First-principles data

Within HSE06 ΔSCF on r2SCAN+rVV10 geometries, an N atom (in C11H24N3Zr; bonded to H, 2 C and Zr) of reacted ZrCp(NMe2)3 (turned into C11H24N3Zr (with H from the slab, on O)) on Si3N4(0001) (β phase, OH: 6.0 nm⁻², NH: 6.0 nm⁻²) (adsorbed at an areal density of 0.67/nm²) (remark: not checked against measurements; the surface is metastable, as it has a lower form; other products may be lower) is found to have a nitrogen 1s core-level binding-energy shift relative to gas-phase CpZr(NMe2)3 N bonded to 2 C and Zr, averaged over 3 atoms of 2.38 eV. Within HSE06 ΔSCF, an N atom (bonded to 4 Si at 1.82 to 1.99 Å; 4.8 Å from the defect's centre; 3.6 Å into the amorphous Si3N4 from the interface at the metal face (0001) of Al0.25Ga0.75N) at an N vacancy (charge +3; 1.2 Å into the amorphous Si3N4 from the interface at the metal face (0001) of Al0.25Ga0.75N) in a stack of polar-oriented Al0.25Ga0.75N with Si3N4 overlayers (remark: atoms' shifts narrowly missed their lab check; one small model of the interface; includes this model's interface dipole) is found to have a ΔE_B(N 1s) with respect to the mean E_B inside the Al0.25Ga0.75N without the defect of 2.38 eV.